formula  space group  method  result
BaSrRu2O6  Fm-3m  DFT-PBEsol  ρ_calc 7.080 g cm⁻³; average nearest-neighbour interatomic distance 2.135 angstrom; a-axis length 7.888 angstrom; Ru-site bond length averaged over the 6 nearest neighbours 1.972 angstrom
Ge3Sn3N8  Pm  DFT (LDA)  ρ_calc 5.907 g cm⁻³; average nearest-neighbour interatomic distance 1.897 angstrom; a-axis length 8.127 angstrom; lattice parameter b 3.230 angstrom; c lattice constant 8.266 angstrom; β (conventional cell) 117.3 deg